Within optB88-vdW, a neutral H interstitial in Hf3Zr2N5 (space group R-3m) (30-atom cell) is found to have a density of states within about 0.4 eV of the Fermi level of 0.297 states/eV per atom.

H_i× in orthorhombic Nb2CN (space group Pmm2) (32-atom supercell) was studied in r2SCAN meta-GGA, where its density of states within about 0.4 eV of the Fermi level equals 0.455 states/eV per atom.

Sb_Ge (site 1 of 4) in orthorhombic PbSi4CGe4 (space group Imm2) (x_Sb = 25%) was studied in r2SCAN+rVV10 (remark: doubtful), where its density of states within about 0.4 eV of the Fermi level equals 0.199 states/eV per atom.

Li_i× in bcc metallic lithium (54-atom supercell) was studied in WC, where its density of states within about 0.4 eV of the Fermi level equals 0.465 states/eV per atom.

Within PBE+D3(BJ), Y_Hf in trigonal TaHfS3Se (space group P3m1) (substitution level 1/4) is found to have a density of states within about 0.4 eV of the Fermi level of 0.331 states/eV per atom.

Mo_As× in orthorhombic GaMoAs (space group Fmm2) (+0.8% biaxial strain in the (110) plane, 27-atom supercell) was studied in rev-vdW-DF2, where its density of states within about 0.4 eV of the Fermi level equals 0.412 states/eV per atom.

Within PBE+D3(BJ), SnPtTe4 (space group P2/m) is found to have a density of states within about 0.4 eV of the Fermi level of 0.400 states/eV per atom.

Within DFT (PBEsol), Au_Ir (site 1 of 2) in orthorhombic Co5Ir3 (space group Fmm2) (biaxial ε∥ = -3.6% in (100) ∥ {11-20}_hex of the parent lattice, 8.33% Au-doped) is found to have a density of states within about 0.4 eV of the Fermi level of 1.186 states/eV per atom, a spin polarisation near the Fermi level of -9.82 %, a net spin moment of the cell of 30.05 μB and a largest spin moment on one atom of 1.506 μB.

Within DFT (PBEsol), Zr_Hf in tetragonal VHfSi (space group P4/nmm) (x_Zr = 25%) is found to have a density of states within about 0.4 eV of the Fermi level of 0.503 states/eV per atom.

orthorhombic Sc2In2Se3Te3 (space group Imm2) was studied in DFT (PBE), where its density of states within about 0.4 eV of the Fermi level equals 0.320 states/eV per atom.

Pt_Ni× (4-fold site) in monoclinic Ni3Pd2Pt3Si4 (space group Pm) (24-atom supercell) was studied in DFT (PBE), where its density of states within about 0.4 eV of the Fermi level equals 0.209 states/eV per atom.

Within DFT (PBEsol), a neutral N vacancy in Ti2CN (space group P4/mmm) (32-atom cell) is found to have a density of states within about 0.4 eV of the Fermi level of 0.297 states/eV per atom.